Simulation summary

When CH3CH(CH3)OH* dissociation to CH3C(CH3)OH* + H* on (CH3)3CN/Mo(110) with 2.9 (CH3)3CN species/nm² (1.75 nm² cell) is calculated with rev-vdW-DF2 (remark: this method missed its lab check on clean surfaces' barriers; the clean surface's cell may differ in width), the coverage-induced shift of the transition-state energy from its clean-surface value, both relative to the gas phase is 0.99 eV.
We ran rev-vdW-DF2 on the surface reaction HCOOH_ads → HCOO_ads + H_ads on Rh(111) with 9.9 × 10¹⁴ cm⁻² of preadsorbed F (1.01 nm² cell) (remark: this method missed its lab check on clean surfaces' barriers; the barrier may be too high, as the path starts above the reactants' lowest state; the clean surface's value is doubtful) and found that its coverage-induced shift of the transition-state energy from its clean-surface value, both relative to the gas phase is 0.43 eV.
When the dissociation of adsorbed CH3OH into adsorbed CH3O and H on Ir(111) with 1.9 preadsorbed Cp ligands per nm² (1.61 nm² cell) is calculated with RPBE//rev-vdW-DF2 (remark: the layer has a lower arrangement that the search missed; it binds differently on the clean surface; the clean surface's cell may differ in width), the coverage-induced shift of the transition-state energy from its clean-surface value, both relative to the gas phase is 0.15 eV.
When the dissociation of adsorbed CH3CH(CH3)OH into adsorbed CH3C(CH3)OH and H on Ru(0001) with 1.9 preadsorbed Cp ligands per nm² (1.59 nm² cell) is calculated with rev-vdW-DF2 (remark: this method missed its lab check on clean surfaces' barriers; the clean surface's cell may differ in width), the coverage-induced shift of the transition-state energy from its clean-surface value, both relative to the gas phase is 0.35 eV.